Ga3As2Sb in Cmc21 by GGA-PBEsol -> theoretical band gap 0.00 eV
BaTiN2 in P4/nmm by r2SCAN meta-GGA -> theoretical band gap 1.01 eV
TiMoGe2Si2 in Amm2, +1% strain applied along the [001] axis by r2SCAN meta-GGA -> theoretical band gap 0.00 eV
Zr2PdNi3Al2 in P3m1 by HISS -> theoretical band gap 0.00 eV
Ta8In in I4/mmm, lattice fixed to that of Ta8Al by r2SCAN meta-GGA -> theoretical band gap 0.00 eV
Ba2HfO4 in I4/mmm by DFT-LDA -> theoretical band gap 3.29 eV
BeZn4S4Se in Imm2 by HISS+SOC -> theoretical band gap 3.79 eV
ordered HfGe0.25Sn0.75 in P-43m by HSE06 hybrid DFT -> theoretical band gap 0.38 eV
Ta2O5 in Pmmn, biaxially strained by -0.8% in the (100) plane by HSE06 hybrid DFT (remark: doubtful: the cell's symmetry or starting geometry may have kept it from a lower structure) -> theoretical band gap 3.63 eV; vs observed: unstrained Ta2O5 (phase not stated): band gap = 3.9 eV
Al3NPAs in Imm2 by HSE06 hybrid DFT -> theoretical band gap 1.22 eV
Mg2Cd2HgTe5 in R3m, biaxially strained by -3.6% in the (0001) plane by HSEsol+SOC -> theoretical band gap 1.04 eV
GeAsSe in Pnna, +1.5% strain applied along the [010] axis by HSE06+D3(BJ) -> theoretical band gap 2.33 eV
ZrPtGe in F-43m, biaxially strained by -1.5% in the (001) plane by mBJ -> theoretical band gap 1.28 eV
ordered W0.25Mo0.75N in P-3m1 by r2SCAN+SOC -> theoretical band gap 0.00 eV
Cs2VMnF6 in Fm-3m by r2SCAN+SOC -> theoretical band gap 2.42 eV
Mg2Si in Fm-3m, +3% shear strain between [001] and [110] by HSE12 -> theoretical band gap 0.58 eV; vs observed: unstrained Mg2Si (antifluorite, Fm-3m): band gap = 0.77 eV (0 K, indirect)
Cd4SnSiO8 in I-4, on the lattice of Zn4SnSiO8 by ωB97X -> theoretical band gap 7.28 eV
Mg2Ga in P-62m, lattice fixed to that of Mg2Si by HSE06 hybrid DFT -> theoretical band gap 0.00 eV
Tl2Ga2S3Se in Cm by HSE12s -> theoretical band gap 2.11 eV
BaGeSi in P-6m2 by vdW-DF3-opt2 -> theoretical band gap 0.00 eV
ZrTiSnS6 in Cm by DD-r2SCANH -> theoretical band gap 1.34 eV
AlAgZn in P-6m2, lattice fixed to that of MgAgZn by LDA (VWN) -> theoretical band gap 0.00 eV
TaV2C3 in P-6m2 by r2SCAN meta-GGA -> theoretical band gap 0.00 eV
In4Ga2P3As3 in P3m1, P = 1 GPa by GW (G0W0@HSE06) -> theoretical band gap 1.07 eV